Relaxed structures from a DFT study of the gas-phase ligand exchange Nb((CH3)3CN)(N(CH3)2)3 + SiH2I2 → Nb((CH3)3CN)(N(CH3)2)2I + SiH2IN(CH3)2

They can include metastable forms and fragments. Learned potentials proposed many of the starting structures.

The products' complex (10 C, 29 H, 2 I, 4 N, 1 Nb and 1 Si atoms, singlet), relaxed in ωB97X-D3(BJ):
47
pbc="F F F"
Nb -0.315 -0.815 0.112
C -2.757 1.693 -1.412
H -3.429 0.879 -1.101
H -3.358 2.591 -1.623
H -2.256 1.384 -2.341
C -1.729 1.985 -0.311
C -0.74 3.069 -0.761
H 0.004 3.269 0.025
H -0.202 2.766 -1.671
H -1.277 4.007 -0.974
C -2.44 2.419 0.977
H -3.005 3.349 0.805
H -1.71 2.602 1.781
H -3.145 1.642 1.308
N -0.992 0.762 -0.043
C 1.45 -2.237 -2.282
H 2.175 -2.127 -3.104
H 0.583 -2.818 -2.626
H 1.932 -2.788 -1.463
N 0.998 -0.902 -1.825
C 0.243 -0.258 -2.928
H 0.093 0.804 -2.703
H 0.797 -0.336 -3.873
H -0.735 -0.749 -3.028
C 2.397 -1.548 1.172
H 2.047 -1.745 2.196
H 3.493 -1.425 1.187
H 2.182 -2.435 0.557
N 1.745 -0.352 0.622
C 1.914 0.759 1.567
H 1.456 0.511 2.538
H 1.431 1.66 1.173
H 2.986 0.973 1.728
C -1.504 -0.67 2.989
H -1.644 0.383 2.722
H -0.941 -0.722 3.939
H -2.496 -1.125 3.161
N -0.798 -1.363 1.929
C -0.544 -2.758 2.252
H 0.044 -2.862 3.182
H 0.011 -3.262 1.442
H -1.494 -3.31 2.368
I -2.011 -2.571 -1.107
Si 2.382 0.085 -1.18
H 3.658 -0.603 -0.882
H 2.05 1.504 -0.972
I 3.453 0.68 -3.523

An intermediate (10 C, 29 H, 2 I, 4 N, 1 Nb and 1 Si atoms, singlet), relaxed in ωB97X-D3(BJ):
47
pbc="F F F"
Nb -0.295 -0.611 0.114
C -1.758 2.92 -0.89
H -1.686 2.517 -1.912
H -2.663 2.507 -0.419
H -1.869 4.015 -0.952
C -0.51 2.551 -0.076
C 0.745 3.136 -0.738
H 0.679 4.234 -0.784
H 0.858 2.754 -1.765
H 1.644 2.869 -0.162
C -0.636 3.053 1.369
H -1.52 2.609 1.853
H -0.739 4.149 1.387
H 0.251 2.778 1.959
N -0.401 1.107 -0.044
C 0.221 -0.46 -2.942
H 0.388 0.592 -2.676
H 1.12 -0.829 -3.475
H -0.626 -0.507 -3.655
N -0.048 -1.24 -1.753
C -0.303 -2.634 -2.056
H -0.512 -3.213 -1.141
H 0.564 -3.113 -2.553
H -1.181 -2.753 -2.721
C -2.108 -2.639 1.102
H -2.828 -3.275 0.553
H -2.35 -2.69 2.182
H -1.111 -3.109 0.989
N -2.101 -1.275 0.614
C -3.325 -0.563 0.903
H -3.502 -0.486 1.995
H -4.201 -1.073 0.459
H -3.276 0.453 0.492
C 2.081 -2.396 0.86
H 1.814 -2.984 -0.034
H 3.141 -2.597 1.096
H 1.478 -2.741 1.713
N 1.862 -0.96 0.622
C 2.743 -0.531 -0.48
H 2.615 -1.19 -1.351
H 2.499 0.495 -0.78
H 3.803 -0.565 -0.162
I 0.072 -0.567 3.058
Si 2.322 0.116 2.163
H 2.353 1.325 1.324
H 3.517 -0.72 2.43
I 2.781 1.541 4.284

An intermediate (10 C, 29 H, 2 I, 4 N, 1 Nb and 1 Si atoms, singlet), relaxed in ωB97X-D3(BJ):
47
pbc="F F F"
Nb -0.078 -0.722 0.037
C -0.555 2.963 1.398
H 0.543 3.029 1.372
H -0.956 3.984 1.502
H -0.844 2.387 2.29
C -1.095 2.298 0.122
C -2.63 2.236 0.166
H -3.059 3.25 0.199
H -2.972 1.683 1.053
H -3.014 1.721 -0.728
C -0.646 3.094 -1.113
H 0.45 3.093 -1.204
H -0.986 4.139 -1.043
H -1.072 2.658 -2.03
N -0.597 0.941 0.041
C -1.712 -2.892 1.424
H -1.344 -3.437 0.543
H -2.815 -2.97 1.416
H -1.339 -3.419 2.324
N -1.297 -1.499 1.407
C -1.973 -0.749 2.452
H -1.769 -1.191 3.446
H -3.071 -0.749 2.307
H -1.627 0.291 2.469
C 2.471 0.974 -0.328
H 2.169 0.937 -1.382
H 3.57 1.095 -0.283
H 2.003 1.849 0.14
N 2.064 -0.262 0.365
C 2.29 -0.083 1.81
H 1.678 0.75 2.194
H 3.352 0.142 2.011
H 2.023 -0.998 2.356
C -0.444 -2.646 -2.272
H -1.372 -2.772 -2.859
H 0.41 -2.962 -2.898
H -0.492 -3.33 -1.416
N -0.295 -1.262 -1.843
C -0.376 -0.353 -2.977
H -0.244 0.684 -2.648
H -1.352 -0.44 -3.49
H 0.414 -0.587 -3.715
I 1.643 -3.305 0.662
Si 3.182 -1.664 -0.417
H 4.346 -1.137 0.334
H 2.772 -1.219 -1.763
I 4.644 -3.551 -1.43
